Computed values

Ba2Bi2O2Te3 (C2/m, no. 12); DD-RSH-CAM; calculated E_gap: 1.67 eV
RbBr3 (P-1, no. 2); GW (G0W0 from PBE); calculated E_gap: 3.92 eV